compound  case  functional  remark  bond-averaged O-Mo ICOHP for added O atoms with Mo coordination number 3 [eV]  avg. O-Mo bond order from ICOBI, added O on 3 Mo
structure obtained from a monolayer of MoS₂ by exchanging 8.6 S/nm² for 2 O apiece  1.40 nm² cell  r2SCAN+rVV10  a rebuilt layer, which a real surface needn't reach; from a provisional projection  -3.91  0.56